Simulation summary

Within DFT (PBEsol), monoclinic Pb₃Hg₂S₂Te₃ in Cm (-0.8% uniaxial strain along [010]) is found to have a maximum first-shell bond length around tellurium of 3.247 angstrom and a mean transverse strain ε_trans of 0.285 %.
Cd2Hg2Te3S in P1 was studied in hybrid DFT (HSE06), where its maximum first-shell bond length around tellurium equals 2.854 angstrom.
Within rVV10, triclinic C₆H₁₄P₄O₄Te₂ in P1̄ (+1.2% biaxial strain in the (001) plane) is found to have a maximum first-shell bond length around tellurium of 2.050 angstrom and an ε⊥ (normal to the (001) plane) of -0.807 %.
Within r2SCAN+D3(BJ), monoclinic PtTa₂Te₆ in C2/m (at 0.5 GPa) is found to have a maximum first-shell bond length around tellurium of 2.870 angstrom and a volumetric strain of -1.304 %.